First-principles data

- yttrium scandium selenide (YScSe2) in P-3m1, neutral Sc antisite on the Y site, 36-atom simulation cell: HSE06 density of states within about 0.4 eV of the Fermi energy 0.470 states/eV per atom
- Y-Cu compound Y3Cu in P4/mmm, substitutional Au impurity at the Cu site, 12.5% Au-doped: HSE06 density of states within about 0.4 eV of the Fermi energy 1.031 states/eV per atom
- Ru-Ag-Ni compound Ru2AgNi3 in Pm: r2SCAN density of states within about 0.4 eV of the Fermi energy 0.967 states/eV per atom, electron spin polarization in an energy window around EF -17.18 %, largest single-site spin moment (m_max) 1.482 Bohr magnetons
- Sr3YIr8 in Cm, neutral Ir vacancy (site 3 of 4), 36-atom cell: r2SCAN density of states within about 0.4 eV of the Fermi energy 0.730 states/eV per atom
- Ni-Cu-Al compound NiCu5Al2 in P4/mmm: PBEsol density of states within about 0.4 eV of the Fermi energy 0.375 states/eV per atom
- La2MnPt3As4 in P-4m2, neutral As vacancy (site 3 of 3), 30-atom cell: HSE06 (remark: not the ground state) density of states within about 0.4 eV of the Fermi energy 0.277 states/eV per atom, electron spin polarization in an energy window around EF -1.55 %, net magnetic moment of the simulation cell (spin only) 13.99 Bohr magnetons, largest single-site spin moment (m_max) 4.410 Bohr magnetons
- θ-CuGa2 in P4/mmm: WC density of states within about 0.4 eV of the Fermi energy 0.260 states/eV per atom
- NbS4Te4W3 in Pm, substitutional Cl impurity at the S site (site 2 of 4), substituted fraction x = 1/8: HSE06+D3(BJ) density of states within about 0.4 eV of the Fermi energy 0.247 states/eV per atom
- Ca-La-Pt compound CaLa3Pt8 in R3m: TM density of states within about 0.4 eV of the Fermi energy 0.542 states/eV per atom
- silver nickel oxide (Ag2NiO2) in R-3m, substitutional N impurity at the O site, 7.14% N-doped: WC density of states within about 0.4 eV of the Fermi energy 0.459 states/eV per atom, largest single-site spin moment (m_max) 0.399 Bohr magnetons
- lanthanum iron aluminum silicide (La3FeAl3Si2) in P31m, substitutional As impurity at the Si site, substituted fraction x = 1/6: r2SCAN density of states within about 0.4 eV of the Fermi energy 0.485 states/eV per atom
- SrPt2GaAl in I-4m2, Pd substituting for Pt, 1 in 10: HISS density of states within about 0.4 eV of the Fermi energy 0.365 states/eV per atom